{"compound": "OH-terminated Cu2O(100) (5.6 bridging groups per nm², a model for native Cu oxide) relative to OH-terminated amorphous SiO2 (4.1 groups per nm²)", "system": "initial uptake of bis(cyclopentadienyl)ruthenium with no inhibitor, precursor at 10 Pa", "method": "transition-state theory on rev-vdW-DF2//r2SCAN+rVV10 (no better than guessing on published processes)", "remark": "this method missed its lab check on sticking probabilities; first steps on ideal surfaces, not a film's selectivity; one patch of a glass that a learned potential made; the slab has a lower form; this approach missed its lab check on selectivity; uptake on oxidised Cu is rough", "log₁₀ of the uptake selectivity ratio, oxidized Cu over SiO2, at 150 °C": 5.3, "log₁₀ of the uptake selectivity ratio, oxidized Cu over SiO2, at 250 °C": 3.5, "log₁₀ of the uptake selectivity ratio, oxidized Cu over SiO2, at 350 °C": 2.3}